First-principles data

With PW6B95-D3(BJ)//ωB97X-D3(BJ), we obtain for the product complex of the gas-phase protolysis Cu(Me-amd) + HCOOH → Cu(HCOO) + HMe-amd (singlet; HMe-amd: N,N'-dimethylacetamidine, Me-amd: N,N'-dimethylacetamidinate) (remark: not checked against measurements) an enthalpy at 298 K relative to the separated reactants of -234.0 kJ/mol.